1. wurtzite aluminum nitride (space group #186), vacancy on the nitrogen sublattice paired with germanium replacing aluminum (V_N–Ge_Al), charge -3, spin 1/2, about Cs symmetry, nucleus: Al with 4 N at 1.83 to 2.02 Å, 2.77 Å from the atom with the most spin: DD-PBE0 on HSE06 geometries (remark: the isotropic part lacks core polarization) ²⁷Al isotropic hyperfine coupling constant -5.30 MHz, b(²⁷Al) = (A∥ − A_iso)/2 0.13 MHz
2. α-aluminium oxide, zinc replacing aluminum paired with yttrium replacing aluminum (Zn_Al–Y_Al), charge 0, spin 1/2, about C1 symmetry, nucleus: Al with 6 O at 1.82 to 1.98 Å, 1.98 Å from the atom with the most spin: hybrid DFT (HSE06) (remark: the isotropic part lacks core polarization) ²⁷Al isotropic hyperfine coupling constant -13.2 MHz, b(²⁷Al) = (A∥ − A_iso)/2 0.66 MHz